Relaxed structures from a DFT study of a free-standing 0.65 nm diameter [0001] nanowire of Re (P63/mmc); 10 atoms per repeat

They can include metastable forms, forms that only their symmetry keeps from distorting, and reference structures, such as a clean host or a free molecule. Many lattices were held, and may come from another functional.

A wire (10 Re atoms), relaxed in PBEsol:
10
Lattice="4.462 0 0 0 16.7 0 0 -8.35 14.4626" pbc="T F F"
Re 3.347 4.836 4.653
Re 1.115 3.674 5.335
Re 1.115 6.077 5.37
Re 3.346 6.068 6.717
Re 3.346 3.443 6.809
Re 1.115 2.282 7.745
Re 1.115 4.907 7.654
Re 3.346 2.273 9.093
Re 3.346 4.676 9.128
Re 1.115 3.514 9.809

A wire (10 Re atoms), relaxed in r2SCAN:
10
Lattice="4.462 0 0 0 16.7 0 0 -8.35 14.4626" pbc="T F F"
Re 3.346 4.724 4.619
Re 1.115 3.709 5.256
Re 1.116 6.163 5.45
Re 3.346 6.119 6.647
Re 3.346 3.524 6.856
Re 1.116 4.826 7.607
Re 1.115 2.231 7.816
Re 3.346 2.187 9.013
Re 3.346 4.641 9.207
Re 1.115 3.626 9.843
